Computed values

An N atom (in C8H19N2OW; bonded to C and W; one of 2 alike) of the adsorbed product of the step O-W(NtBu)2(NMe2)* + H2O → O-W(NtBu)2(OH)* + HNMe2 (earlier: W(NtBu)2(NMe2)2 binds at O-H and loses NMe2 as HNMe2) on silanol-terminated SiO₂ (α-cristobalite, (101) face) with 4.9 single ≡Si–OH sites per nm² (adsorbed at an areal density of 0.61/nm²) was studied in r²SCAN ΔSCF on r²SCAN+rVV10 geometries (remark: not checked against measurements; the product may have lower forms), where its core-level N 1s binding-energy shift (relative to N bonded to C and W in gaseous W(NtBu)2(NMe2)2) equals 0.61 eV, its initial-state part of the N 1s shift (relative to N bonded to C and W in gaseous W(NtBu)2(NMe2)2) equals 0.97 eV and its final-state (screening) part of the N 1s shift (relative to N bonded to C and W in gaseous W(NtBu)2(NMe2)2) equals -0.36 eV.